First-principles data

[r²SCAN+rVV10] PhSH adsorbed on amorphous Si2N2O with 1.7 NH2, 3.4 OH and 3.4 NH per nm², undissociated, 0.85 molecules/nm² (remark: one small patch, and a learned potential made the glass; the surface is metastable, as it has a lower form): net Bader charge on the adsorbate = 0.03 e, vacuum level shift on adsorption = 0.12 eV
[ωB97X-D3(BJ)] transition state of the gas-phase reaction Hf(CH3O)3Cp + Si(NH2)4 → Hf(CH3O)3(NH2) + Si(NH2)3(cyclo[CHCHCHCHCH]), singlet path, step 1 of 2; second reactant: a molecular model of an amino group; surface modeled: silicon nitride (remark: another of the model's groups binds in the highest saddle, which may lie too low): Hf-C distance (bond that the reaction breaks) = 2.64 Å, Hf-C Mayer bond order (bond that the reaction breaks) = 0.46, Si-N distance (bond that the reaction breaks) = 1.86 Å, Si-N Mayer bond order (bond that the reaction breaks) = 0.93, Hf-N distance (bond that the reaction forms) = 2.28 Å, Hf-N Mayer bond order (bond that the reaction forms) = 0.55
[DFT-r2SCAN] Al at the Σ9 (114)[1-10] symmetric tilt grain boundary in fcc Rh, substituting for Rh 1.7 Å from the boundary plane, one solute atom per 1.23 nm² (remark: this method missed its lab check): segregation energy from a substitutional site in bulk Rh (negative if bound) = -0.14 eV
[DD-r²SCAN + one-dimensional multiphonon theory with HSE06 coupling] zinc-blende SiGe, C_i defect, chemically ordered alloy, total spin moment of 1 μ_B in the +1 charge state and 0 μ_B in the 0 charge state (remark: such values missed their lab check badly, and real capture can be far faster): direct multiphonon capture cross-section at 300 K (hole capture at charge 0) = 2.1e-15 cm²
[B2GP-PLYP-D3(BJ)//ωB97X-D3(BJ)] process PF4(g) + e⁻ → PF3(g) + F⁺(g) + 2e⁻ (remark: not checked against measurements): thermochemical threshold energy at 0 K = 19.73 eV
[binary-encounter-Bethe (BEB) theory on Hartree-Fock orbitals with an ωB97M-V threshold] gaseous SeO2F2, name: difluorodioxoselenium (remark: not checked against measurements): peak total electron-impact ionization cross section = 6.67 Å², electron energy at the peak of the ionization cross section = 112 eV
[transition-state theory on rev-vdW-DF2//r²SCAN+rVV10] 2×1-reconstructed Si(100) with both atoms of each dimer terminated by one H apiece, reaction Si-H* + MoCl5 → Si-Cl* + MoHCl4, cell footprint 1.18 nm², gas pressure set to 10 Pa (remark: this method missed its lab check on sticking probabilities): Arrhenius activation energy of the reaction from the adsorbed state (250 °C) = 0.64 eV, log10 of the rate constant of the reaction from the adsorbed state in s⁻¹ (250 °C) = 5.9, log10 of the reverse rate constant in s⁻¹ (250 °C) = 8.2, log10 of the reaction probability per collision (250 °C) = -4.7
[DFT-HSE06] polar orthorhombic ZrO2 containing Ge on 3.12% of cation sites and uncompensated V_O on 3.12% of O sites, stress-free, Zr31GeO62 SQS supercell, one configuration (remark: not checked against measurements): Hill bulk modulus = 192 GPa, Hill shear modulus = 99 GPa